According to HSE06, a Ge dangling bond back-bonded to three Si atoms near the SiO2/relaxed Si0.75Ge0.25(001) interface (0.5 Å into the Si0.75Ge0.25 from interface 2, total charge +1, reaction: Ge-H → bare Ge + H in a nearby bond) (remark: one path at one site in one model; the products have a lower arrangement; this method missed its lab check) has an EFS relative to neutral passivated site + hole at Si0.75Ge0.25 VBM of 1.79 eV.